Within DFT (r2SCAN), Sc4Pd2Pt3 (C2/m) is found to have a bare Drude plasma energy of 3.53 eV, a smallest principal Drude plasma energy ħω_p of 3.33 eV, a lowest plasmon energy of 11.46 eV, a plasmonic figure of merit −ε′/ε″ at 633 nm of 0.07, a solar absorptance of an opaque sample of 44 % and a T_vis of a 10 nm film of 37 %.

Na6FeH8 (Fm-3m) was studied in hybrid DFT (HSE06), where its computed minimum direct energy gap equals 2.60 eV and its computed E_g^SOC equals 2.58 eV.

Within DFT (r2SCAN), Ag6Cu6Sb4SeS12 (I-43m) is found to have a quadrupole asymmetry parameter for sulfur of 0.07, a S quadrupolar coupling constant C_Q (absolute value) of 17.5 MHz and a highest ν_NQR(S) of 8.76 MHz.

Within r2SCAN+rVV10, Zr3TeI7 (P3m1) is found to have an electric field gradient V_zz at Zr of -4.40 ×10²¹ V/m², a quadrupole asymmetry parameter for zirconium of 0.16, a Zr quadrupolar coupling constant C_Q (absolute value) of 18.7 MHz, a highest ν_NQR(Zr) of 5.59 MHz, an electric field gradient V_zz at Te of -0.012 ×10²¹ V/m² and a quadrupole asymmetry parameter for tellurium of 0.00.

Within DFT (r2SCAN), Sc3Ru3Ge2As (P-62m) is found to have a 450 nm reflectance of 48 %, a 550 nm reflectance of 46 %, a 633 nm reflectance of 48 % and a 650 nm reflectance of 47 %.

Ni4Rh3Ir4 (Immm) was studied in DFT (r2SCAN), where its number of 3d electrons per nickel atom in filled states equals 8.8, its normalized first moment of the occupied Ni 3d projected density of states about E_F equals -1.97 eV, its number of 4d electrons per rhodium atom in filled states equals 8.2, its normalized first moment of the occupied Rh 4d projected density of states about E_F equals -3.32 eV, its number of 5d electrons per iridium atom in filled states equals 7.9 and its normalized first moment of the occupied Ir 5d projected density of states about E_F equals -3.96 eV.

Within r2SCAN+U, UTiF6 (Immm) is found to have a net magnetization of 0.50 μB per atom.

CrPd6Pt2 (P-1) was studied in DFT (r2SCAN), where its average Bader charge of Cr equals 1.12 e, its average Bader charge of Pd equals -0.07 e and its average Bader charge of Pt equals -0.35 e.